First-principles data

r²SCAN with HSE06 band edges gives F(O) in Lu₂O₂(O₂) (C2/m, monoclinic) (Wyckoff site 4i, x = 0.15, y = 0, z = 0.85) a (+1/−1) CTL above the VBM of 1.85 eV and a (+1/−1) CTL below the CBM of 4.08 eV.